Simulation summary

## HoAuSn(110) [F-43m] grown on CuGaSe2(110) [I-42d]
r²SCAN+rVV10 results
ideal work of separation: 1.35 J m-2
shortest interfacial contact distance: 2.45 Å
potential step due to the interface dipole: -0.725 eV

## 2L-CrO2F2
r²SCAN+rVV10 results
W_sep: 0.255 J m-2
interlayer shear stiffness: 39.9 GPa/nm
interlayer gap between outermost atomic planes: 1.21 Å